Computed values

When an In atom (with a share of the trapped electrons; neighbours O at 2.15, 2.17, 2.24 and 2.28 Å; nearest metal In at 3.05 Å; 2.03 Å from the defect) at an O vacancy (charge 0; the missing O was bonded to 4 In; nearest metals In at 2.0 Å, In at 2.0 Å, In at 2.5 Å, In at 3.0 Å and Zn at 3.4 Å) in amorphous In-Ga-Zn-O (In:Ga:Zn = 10:1:1) is calculated with LAK ΔSCF on r2SCAN geometries (remark: not checked against measurements; a learned potential made the glass; it may ionize in a larger cell), the In 3d XPS binding energy shift vs. the mean over In atoms in the defect-free film is -0.56 eV. When an In atom (bonded to 5 O at 2.05 to 2.17 Å; 2.2 Å from the defect's centre; 1.1 Å into the amorphous In3GaZn2O8 from the interface) at an O vacancy (charge +2; 0.1 Å into the amorphous In3GaZn2O8 from the interface) in a stack of a-Al2O3/a-In3GaZn2O8 stack is calculated with r2SCAN ΔSCF on HSE06 geometries (remark: atoms' shifts narrowly missed their lab check; one small model of the interface; includes a wider rearrangement of the stack; atoms move off their sites), the In 3d BE shift vs. the same atom without the defect is 0.04 eV. We ran HSE06 ΔSCF on r2SCAN geometries on an In atom (with a share of the trapped electrons; neighbours O at 2.07, 2.18, 2.21 and 2.30 Å; nearest metal In at 2.97 Å; 4.66 Å from the defect) at interstitial H (charge -1; as a hydroxyl; nearest metals In at 2.4 Å, In at 2.5 Å, In at 2.6 Å, In at 2.8 Å and In at 3.1 Å) in amorphous In2O3 (remark: not checked against measurements; a learned potential made the glass; the structure isn't a minimum in HSE06; metals trap two of the electrons, and in HSE06 such forms are almost never as stable as charge +1; includes a lasting rearrangement of the glass; without the cell's charged background, about 0.2 eV higher per unit of positive charge) and found that its In 3d XPS binding energy shift vs. the mean over In atoms in the defect-free film is -0.11 eV. When an In atom (neighbours O at 2.09, 2.17, 2.19, 2.20 and 2.20 Å; nearest metal Zn at 2.89 Å; 2.5 Å from the defect) at an O vacancy (charge +2; the missing O was bonded to 2 In and 1 Ga; nearest metals Ga at 2.4 Å, In at 2.5 Å, In at 2.5 Å, Ga at 3.0 Å and Zn at 3.1 Å) in glassy InGaZnO4 is calculated with LAK ΔSCF on r2SCAN geometries (remark: not checked against measurements; a learned potential made the glass; without the cell's charged background, about 0.2 eV higher per unit of positive charge), the In 3d XPS binding energy shift vs. the mean over In atoms in the defect-free film is 0.45 eV. When an In atom (neighbours O at 2.15, 2.17, 2.19 and 2.24 Å; H at 1.80 Å; nearest metal Zn at 2.96 Å; 1.8 Å from the defect) at interstitial H (charge -1; as H on metal; nearest metals In at 1.8 Å, Zn at 2.3 Å, Zn at 2.7 Å, Zn at 2.9 Å and Zn at 3.0 Å) in a-In-Zn-O (cation ratio In:Zn = 1:1) is calculated with HSE06 ΔSCF on r2SCAN geometries (remark: not checked against measurements; a learned potential made the glass; usually not the lowest form at this charge; includes a lasting rearrangement of the glass; without the cell's charged background, about 0.2 eV higher per unit of positive charge), the In 3d XPS binding energy shift vs. the mean over In atoms in the defect-free film is -0.35 eV. When an In atom (with a share of the trapped electrons; neighbours O at 2.13, 2.13, 2.22 and 2.31 Å; nearest metal Ga at 2.57 Å; 3.84 Å from the defect) at interstitial H (charge -1; as a hydroxyl; nearest metals Zn at 2.4 Å, Zn at 2.6 Å, Ga at 2.7 Å, In at 2.8 Å and In at 2.8 Å) in amorphous In-Ga-Zn-O (In:Ga:Zn = 4:2:3) is calculated with HSE06 ΔSCF on r2SCAN geometries (remark: not checked against measurements; a learned potential made the glass; metals trap two of the electrons, and in HSE06 such forms are almost never as stable as charge +1; without the cell's charged background, about 0.2 eV higher per unit of positive charge), the In 3d XPS binding energy shift vs. the mean over In atoms in the defect-free film is -0.38 eV. When an In atom (neighbours O at 2.10, 2.14, 2.17, 2.19, 2.22 and 2.46 Å; nearest metal In at 3.15 Å; 2.83 Å from the defect) at interstitial H (charge +1; as a hydroxyl; nearest metals Ga at 2.5 Å, Ga at 2.6 Å, In at 2.7 Å, In at 2.8 Å and In at 2.9 Å) in amorphous In-Ga oxide (In:Ga = 2:1) is calculated with r2SCAN ΔSCF (remark: not checked against measurements; a learned potential made the glass; without the cell's charged background, about 0.2 eV higher per unit of positive charge), the In 3d XPS binding energy shift vs. the mean over In atoms in the defect-free film is 0.35 eV. We ran r2SCAN ΔSCF on an In atom (with a share of the trapped electrons; neighbours O at 2.11, 2.22, 2.22, 2.37 and 2.39 Å; nearest metal Ga at 2.77 Å; 1.86 Å from the defect) at an O vacancy holding one H (charge -1; as H on metal; the missing O was bonded to 1 In and 2 Ga; nearest metals Ga at 1.4 Å, In at 1.9 Å, Ga at 2.1 Å, In at 3.4 Å and Ga at 3.5 Å) in amorphous In-Ga-Zn-O (In:Ga:Zn = 1:4:1) (remark: not checked against measurements; a learned potential made the glass; metals trap two of the electrons, and in HSE06 such forms are almost never as stable as charge +1; without the cell's charged background, about 0.2 eV higher per unit of positive charge) and found that its In 3d XPS binding energy shift vs. the mean over In atoms in the defect-free film is -0.81 eV. We ran r2SCAN ΔSCF on an In atom (neighbours O at 2.10, 2.14, 2.15 and 2.18 Å; H at 1.98 Å; nearest metal Ga at 3.21 Å; 1.98 Å from the defect) at interstitial H (charge -1; as H on metal; nearest metals In at 2.0 Å, Ga at 2.1 Å, In at 2.2 Å, Ga at 2.6 Å and Ga at 3.0 Å) in amorphous In-Ga-Zn oxide (In:Ga:Zn = 2:2:1) (remark: not checked against measurements; a learned potential made the glass; usually not the lowest form at this charge; without the cell's charged background, about 0.2 eV higher per unit of positive charge) and found that its In 3d XPS binding energy shift vs. the mean over In atoms in the defect-free film is -0.17 eV. We ran PBEsol ΔSCF on HSE06 geometries on an In atom (bonded to 4 P at 2.55 to 2.56 Å; 9.4 Å into the InP from the interface) in a stack of Al2O3 on indium-terminated (001) InP (remark: atoms' shifts narrowly missed their lab check; one small model of the interface) and found that its In 3d XPS peak shift toward higher binding energy from the average position inside the InP is 0.00 eV, its initial-state shift ΔEB of the In 3d level relative to its mean in the interior of the InP is 0.00 eV and its screening contribution to the In 3d binding energy shift relative to the average in the InP interior is 0.00 eV. When an In atom (neighbours O at 2.04, 2.08, 2.17, 2.17 and 2.27 Å; nearest metal Zn at 3.06 Å) in amorphous In-Ga-Zn-O (In:Ga:Zn = 5:1:6) (quenched, defect-free, sample ID 1) is calculated with LAK ΔSCF on r2SCAN geometries (remark: not checked against measurements; a learned potential made the glass), the In 3d XPS binding energy shift vs. the mean over In atoms in the defect-free film is 0.00 eV. When an In atom (neighbours O at 2.04, 2.05, 2.05, 2.24 and 2.51 Å; nearest metal Ga at 3.22 Å; 2.28 Å from the defect) at an O vacancy (charge +2; the missing O was bonded to 3 In and 1 Zn; nearest metals In at 2.3 Å, In at 2.7 Å, Zn at 2.7 Å, In at 2.8 Å and In at 3.4 Å) in amorphous In-Ga-Zn-O (In:Ga:Zn = 5:1:3) is calculated with HSE06 ΔSCF on r2SCAN geometries (remark: not checked against measurements; a learned potential made the glass; includes a lasting rearrangement of the glass; without the cell's charged background, about 0.2 eV higher per unit of positive charge), the In 3d XPS binding energy shift vs. the mean over In atoms in the defect-free film is 0.19 eV.